Compound	Symmetry	Case	Theory	Result
BaCu2P2	I4/mmm	+3.6% biaxial strain in the (100) plane, other dimensions held	r²SCAN	mean NN distance 2.569 Å; shortest center-to-vertex distance in the Ba coordination polyhedron 3.447 Å; maximum distance from Ba to its first-shell neighbors 3.751 Å
WMnPb2O6	C2/m	magnetic ordering: UUD	GGA-PBEsol	mean NN distance 2.078 Å
H4MnAs3NS6	R3	+2.25% biaxial strain in the (0001) plane, other dimensions held	HSE06	mean NN distance 1.847 Å; shortest center-to-vertex distance in the As coordination polyhedron 2.181 Å; maximum distance from As to its first-shell neighbors 2.324 Å
Ba2CuAg3O4	C2/m	+2.4% biaxial strain in the (001) plane, other dimensions held	r²SCAN	mean NN distance 2.125 Å; shortest center-to-vertex distance in the Ba coordination polyhedron 2.626 Å; maximum distance from Ba to its first-shell neighbors 3.039 Å
Ga4CO4	Cmc21	in the Al4CO4 lattice	r²SCAN	mean NN distance 1.835 Å; mean distance d_avg of the 4 nearest atoms from the Ga site 1.858 Å
ordered Hf2TiSi0.5Ge1.5	Amm2	uniaxial strain ∥ [100]: +2.4%, transverse dimensions constant	r²SCAN	mean NN distance 2.639 Å; shortest center-to-vertex distance in the Ge coordination polyhedron 2.529 Å; maximum distance from Ge to its first-shell neighbors 2.871 Å
ordered LaPtSi0.5Ge1.5	Amm2	uniaxial strain ∥ [001]: +3%, transverse dimensions constant	r²SCAN	mean NN distance 2.705 Å; shortest center-to-vertex distance in the Pt coordination polyhedron 2.405 Å; maximum distance from Pt to its first-shell neighbors 2.581 Å
Ga2MgSr2As4	C2/m	sheared by +3% between the [100] and [010] axes	r²SCAN	mean NN distance 2.637 Å; shortest center-to-vertex distance in the Mg coordination polyhedron 2.739 Å; maximum distance from Mg to its first-shell neighbors 3.369 Å
AuEu2Ge	Fm-3m	sheared by +0.75% between the [001] and [110] axes	GGA-PBEsol	mean NN distance 3.144 Å; shortest center-to-vertex distance in the Eu coordination polyhedron 3.144 Å; maximum distance from Eu to its first-shell neighbors 3.166 Å
C10H6Se2	P-1	in the C10H6S2 lattice	HSE06+D3	mean NN distance 1.237 Å; mean distance d_avg of the 2 nearest atoms from the Se site 1.871 Å
SrGeF	R-3m	sheared by +4.5% between the [1-100] and [11-20] axes	HSE06	mean NN distance 2.508 Å; shortest center-to-vertex distance in the Sr coordination polyhedron 2.497 Å; maximum distance from Sr to its first-shell neighbors 2.548 Å
InPd3	Pm-3m	uniaxial strain ∥ [111]: +1.6%, transverse dimensions constant	r²SCAN	mean NN distance 2.833 Å; shortest center-to-vertex distance in the In coordination polyhedron 2.833 Å; maximum distance from In to its first-shell neighbors 2.863 Å
Pt3ZrSe5Te3	P3m1	sheared by +2.25% between the [11-20] and [1-100] axes	r2SCAN+rVV10	mean NN distance 2.627 Å; shortest center-to-vertex distance in the Se coordination polyhedron 2.526 Å; maximum distance from Se to its first-shell neighbors 2.574 Å
SnFe4Ti3	P4/mmm	in the Ti3Fe4Ga lattice	r²SCAN	mean NN distance 2.505 Å; mean distance d_avg of the 14 nearest atoms from the Sn site 2.737 Å
Ir2Nb3Zr3	Pmm2	sheared by +3.38% between the [100] and [001] axes	r²SCAN	mean NN distance 2.670 Å; shortest center-to-vertex distance in the Nb coordination polyhedron 2.595 Å; maximum distance from Nb to its first-shell neighbors 3.263 Å
ordered TiPtSe3.5Te0.5	P3m1	in the Zr2Pt2Se7Te lattice	rev-vdW-DF2	mean NN distance 2.597 Å; mean distance d_avg of the 6 nearest atoms from the Ti site 2.625 Å